| formula | space group | case | theory | remark | result |
|---|---|---|---|---|---|
| BaSi0.25Ge0.75O3 | P212121 | random alloy | HSE06 hybrid DFT | - | calculated band gap E_g 5.57 eV |
| GaO | P41212 | interstitial H, in the growth that favours it most | r2SCAN with HSE06 band edges | - | E_f(q = +1, E_F = E_VBM) -0.71 eV; E_f(q = -1, E_F = E_VBM) 4.79 eV |
| zinc tetraphosphide | #92 | S replacing P, 8b position, fractional coordinates 0.01, 0.9, 0.13, optimal growth conditions for forming the defect | r2SCAN with HSE06 band edges | - | formation energy (E_F = E_g/2) 1.06 eV |
| Cu2CdGeSe4 | Pmn21 | N on Se's site, site 2a at 0 0.7 0.36 | r2SCAN with HSE06 band edges | - | ε(1−/0) − E_v 0.05 eV; E_c − ε(1−/0) 0.89 eV |
| BiTeSe | #12 | (10-1) surface plane, Te termination above Bi, from the bulk band edges | HSE06 hybrid DFT | - | conduction band minimum below the vacuum level 4.40 eV |
| Ge2SiS4 | #14 | (010) surface plane, S termination above 2 S, from the bulk band edges | HSE06 hybrid DFT | - | ionization energy 6.45 eV |
| Zn2Ge3O8 | P4332 | (110) surface, ending in half a plane of Ge4O4 over 2 O, from the bulk band edges | HSE06 hybrid DFT | - | ionization energy 8.51 eV |
| Sr2P2S6 | #14 | paired P-on-S and S-on-P antisites, charge: 0 | r2SCAN meta-GGA | - | total energy change on exchanging the positions of two nearby atoms 4.05 eV |
| NdPt5 | #191 | (10-10) surface plane, NdPt termination above Pt | r2SCAN meta-GGA | - | electron work function 3.63 eV |
| Sr2Ru2Ge2N | #12 | (20-1) surface plane, half a plane of N termination above Sr | r2SCAN meta-GGA | - | electron work function 2.76 eV |
| La3CoO6 | #36 | (110) surface plane, O termination above La, O and Co, from the bulk band edges | r2SCAN+U | - | ionization energy 4.52 eV |
| Ge(SeO3)2 | #14 | Sb replacing Ge, under the most favorable growth conditions for the defect | r2SCAN with HSE06 band edges | - | E_f(q = +1, E_F = E_VBM) -2.72 eV; E_f(q = 0, E_F = E_VBM) 1.45 eV; E_f(q = -1, E_F = E_VBM) 5.08 eV |
| terbium thiophosphate | #142 | (101) surface plane, 3 S termination above Tb2S2, from the bulk band edges | HSE06 hybrid DFT | 4f levels left out | conduction band minimum below the vacuum level 3.42 eV |
| zinc-blende SiGe | F-43m | vacancy of Si next to interstitial H, an ordered alloy | HSE06 hybrid DFT | - | association energy for Fermi level at the valence band maximum (isolated defects minus complex) 1.48 eV; association energy for Fermi level in the middle of the gap (isolated defects minus complex) 1.89 eV; association energy for Fermi level at the conduction band minimum (isolated defects minus complex) 1.32 eV; association energy for neutral defects (isolated defects minus complex) 2.32 eV |
| FeCrF5 | #2 | (1-13) surface plane, F termination above FeCrF3, from the bulk band edges | r2SCAN+U | - | ionization energy 6.32 eV |
| Ca4Ni2Zn3 | #12 | (100) surface plane, Ca termination above Zn | r2SCAN meta-GGA | - | surface energy 0.64 J/m² |
| Mg3ZnTe4 | P-43m | - | r2SCAN+rVV10 | - | average volume per atom 32.0 Å³/atom |
| MnSb2F12 | #2 | (010) surface plane, half a plane of F termination above Sb, half a plane of F and Mn, from the bulk band edges | r2SCAN+U+rVV10 | - | ionization energy 9.61 eV |
| Mo5Al22 | #43 | (110) surface plane, Mo (out of MoAl) termination above 2 Al (out of 5 Al), 2 Al (out of MoAl3), Mo (out of MoAl3), 2 Al (out of 3 Al), half a plane of Al, half a plane of Mo, 2 Al, 2 Al (out of 3 Al) and MoAl3 and, on the other side, Al (out of 3 Al) termination above half a plane of Mo, half a plane of Al, Al (out of 3 Al), 3 Al (out of MoAl3), MoAl (out of MoAl3), Al, 3 Al (out of 5 Al), Al (out of MoAl) and MoAl | r2SCAN meta-GGA | - | mean E_surf 1.84 J/m²; mean direction-averaged surface stress (tensile positive) 3.1 N/m |
| C20H12Ag2O4 | #15 | - | r2SCAN+rVV10 | - | lattice strain on going from bulk to free-standing monolayer 0.0 %; interlayer spacing in the crystal 7.55 Å; minimum interlayer atom–atom distance 2.03 Å |
| Ag2MgSnS4 | #111 | antisite Ag on the Mg sublattice | r2SCAN with HSE06 band edges | - | unpaired-electron count n_unp at a net charge of 0 1; unpaired-electron count n_unp at a net charge of -1 0.00 |
| LaHo3S6 | P21/m | - | r2SCAN meta-GGA | - | average volume per atom 23.7 Å³/atom |
| GaSi3C3N | Pm | (10-1) surface, ending in C over Si | r2SCAN meta-GGA | - | electron work function 6.02 eV |
| MgAl2 | I41/amd | (103) surface, ending in MgAl2 over MgAl2, pattern: 2 of 2 that end so | r2SCAN meta-GGA | - | surface energy 1.01 J/m² |